Simulation summary

Q: What does r2SCAN + T-matrix and Boltzmann transport give for substitutional fluorine on the carbon site (F(C)) in 4H-SiC (space group P6_3mc) (4H polytype, hexagonal (h) C site, charge +3, no free-carrier scattering, 1e20 defects/cm³, averaged over directions) (remark: this method missed its lab check on dopants that give free carriers; rough, as a distortion around the defect is nearly unstable)?
A: The LTC at 300 K with the defect modelled solely by its mass difference ΔM is 416 W/(m·K).